Calculated properties

Mo2Fe21C6 in Fm-3m
functional: PBE
E_form: 0.0 eV/atom

SrZrO3 in P4mm, at 6 GPa
functional: PBE
cell parameter a: 4.115 Å
lattice constant c: 4.154 Å
crystal density: 5.356 g cm⁻³
mean nearest-neighbor separation: 2.176 Å
minimum distance from O to its nearest neighbors: 2.016 Å
maximum distance from O to its first-shell neighbors: 2.138 Å
measured: SrZrO3 (Pnma) at ambient pressure: density = 5.45 g/cm³

Cs2HgTe2 in Pbam
functional: PBE
average electron effective mass: 0.36 m_e

θ-dinickel silicide
functional: PBEsol
cell parameter a: 3.871 Å
lattice constant c: 4.914 Å
crystal density: 7.577 g cm⁻³
mean nearest-neighbor separation: 2.309 Å
measured: a = 3.797, c = 4.898 Å (NiAs type, high-temperature phase, above 1214 C), density = 7.91 g/cm³ (θ, hexagonal, high-temperature)